compound; symmetry; system; theory; remark; result
Ni7PdCu4Sn4; Pmmm, no. 47; -; DFT-HSE06; -; "density of states within about 0.4 eV of the Fermi energy 0.398 states/eV per atom; mixing energy relative to Pd2CuSn and Ni2CuSn in the Pmmm structure 13.32 meV/atom"
SrGd2Al2O7; I4/mmm; neutral Gd-on-Sr antisite, 48-atom cell, from the pure elements; DFT-r2SCAN; -; ΔEf 0.95 eV
WMoIrRh; Pmmm; Au substituting for Rh, 1 in 8; DFT-PBEsol; -; energy of substitution 1.19 eV
thallium(I) fluoride; -; (010)-oriented film, t ≈ 9 Å, outermost Tl atoms replaced with In; HSEsol; -; ionization potential 5.95 eV
MnAl3; I4/mmm, no. 139; Pb_Al (site 1 of 2), substituted fraction x = 1/27; DFT-PBEsol; -; "cell length a 3.778 Å; c-axis length 7.919 Å; doped-site bond distance d_avg, averaged over the 12 nearest neighbours 2.806 Å; volume change per atom 2.674 %"
Sc3HfO6; P21/m, no. 11; -; DFT-HSE06; -; E_form -3.52 eV per atom
Rb2Pt3S4; Fmmm; Bi substituting for S, 1 in 16; SCAN+rVV10; -; "total magnetization of the cell 0.999 μB; maximum local spin moment 0.171 μB"
Sc4CuTe; P21/m, no. 11; S_Te, substituted fraction x = 1/4; HSE12s; -; density of states within about 0.4 eV of the Fermi energy 0.703 states/eV per atom
Zn4Ge4TeSe3; P3m1; -; vdW-DF3-opt2; -; density of states within about 0.4 eV of the Fermi energy 0.358 states/eV per atom
LaPd9In2; P4/mmm, no. 123; La_In^{0}, 24-atom cell, μi = μi(pure element); MACE-MPA-0 (machine-learned potential); -; ΔEf -1.50 eV
AuAg8; I4/mmm, no. 139; (110)-oriented surface, d_slab = 18.2 Å; DFT (LDA); -; computed Eg 0.00 eV
La2GaAl5; Amm2, no. 38; -; DFT-PBEsol; -; lowest optical-branch frequency at the BZ center (negative for an imaginary mode) 103.6 1/cm
Rb2PdAgF6; I4/mmm, no. 139; -; PBEsol+DMFT; -; "largest lasting magnetic moment of any d shell in the paramagnetic regime 1.173 μB; largest unscreened (instantaneous) d-shell local moment 1.563 μB"
rubidium tetrafluoromanganate(II); C2/m, no. 12; Ni_Mn, substituted fraction x = 1/4; DFT-r2SCAN; -; "cell length a 5.911 Å; unit-cell edge length b 5.911 Å; c-axis length 7.508 Å; doped-site bond distance d_avg, averaged over the 6 nearest neighbours 2.033 Å; volume change per atom -2.137 %"
K4AuCuAs2; C2/m; -; vdW-DF-C09; -; mean atomic volume 27.2 Å³ per atom
SrAgZnSi2; I-4m2, no. 119; (100)-oriented surface, d_slab = 6.4 Å; r2SCAN+D3(BJ); -; surface energy 1.29 J/m2
Cs4Au4I7Br5; Cmm2, no. 35; -; DFT-r2SCAN; -; avg. NN distance (I) 2.699 Å
Zr5Sb3P; P63/mcm, no. 193; N_i^{0}, cell size N_atoms = 36; DFT-r2SCAN; -; density of states within about 0.4 eV of the Fermi energy 0.509 states/eV per atom
InAlSe2; Cc, no. 9; -; BEEF-vdW; doubtful: it includes the strain energy of another functional's geometry; E_form -0.64 eV per atom
NbSnS2Se2; P-3m1, no. 164; S_i^{0}, 24-atom cell, μi = μi(pure element); MS1; doubtful: it includes the strain energy of another functional's geometry; ΔEf 1.52 eV
beta-magnesium molybdate; C2/m, no. 12; Ga_Mg (site 1 of 2), substituted fraction x = 1/8; DFT-r2SCAN; -; "total magnetization of the cell 1 μB; maximum local spin moment 0.110 μB"
Mg3Sc3CuGe2; P-62m, no. 189; -; PET-OMAD-S (machine-learned potential); -; E_form -0.52 eV per atom
HfW2C2; R-3m, no. 166; W_i^{0}, cell size N_atoms = 35; DFT-HSE06; -; density of states within about 0.4 eV of the Fermi energy 0.342 states/eV per atom
Ru3PtAl4; Pmmm, no. 47; Zn_Al (next to 6 Al and 8 Ru), substituted fraction x = 1/16; DFT-r2SCAN; -; "cell length a 3.040 Å; unit-cell edge length b 4.201 Å; c-axis length 8.419 Å; doped-site bond distance d_avg, averaged over the 14 nearest neighbours 2.764 Å; volume change per atom 0.067 %"